Calculated properties

Cs2F6KNp (No. 166)
functional: DFT (r2SCAN)
magnitude of ms(Np) with SOC: 3.27 Bohr magnetons
net μ_spin (SOC): 3.87 μB per formula unit

Rb2SnTe5 (I4/mcm)
functional: r2SCAN+rVV10
first-neighbor distance r(Sn–Te): 2.79 Å
nearest-neighbour Te–Te distance: 3.04 Å
first-neighbor distance r(Rb–Te): 3.65 Å

Ba4IrSn (No. 15)
functional: DFT (r2SCAN)
Ba-5d N(EF) per eV per Ba atom: 0.37
Ir-5d N(EF) per eV per Ir atom: 0.16
Sn-5s N(EF) per eV per Sn atom: 0.013
Sn-5p N(EF) per eV per Sn atom: 0.28

CuIn2Mg (No. 63)
functional: DFT (r2SCAN)
copper 3d occupation number per atom: 9.7
mean energy of the filled copper 3d states measured from the Fermi level: -3.59 eV
indium 5s occupation number per atom: 1.2
mean energy of the filled indium 5s states measured from the Fermi level: -5.94 eV
indium 5p occupation number per atom: 2.6
mean energy of the filled indium 5p states measured from the Fermi level: -3.42 eV

Br2Cs2HfI4 (No. 12)
functional: r2SCAN+rVV10
first-neighbor distance r(Hf–Br): 2.58 Å
first-neighbor distance r(Hf–I): 2.86 Å
first-neighbor distance r(Cs–Br): 3.77 Å

Cl6CuPtRb (No. 149)
functional: r2SCAN+rVV10 shifted to the HSE06 gap
computed absorption onset relative to the band gap: 0.05 eV
E_onset (direct absorption, α = 10/μm): 1.48 eV
coefficient of direct absorption for 589 nm light: 0.061 per μm
ideal PCE at 0.5 μm absorber thickness (direct transitions only): 16.9 %

Ga11LaPd (No. 12)
functional: DFT (r2SCAN)
DOS(EF): 0.35 per eV per atom

La2MnO6 (C2/c)
functional: r2SCAN+U
mean Bader atomic volume of lanthanum: 18.5 Å^3
mean Bader atomic volume of manganese: 7.1 Å^3
mean Bader atomic volume of oxygen: 14.0 Å^3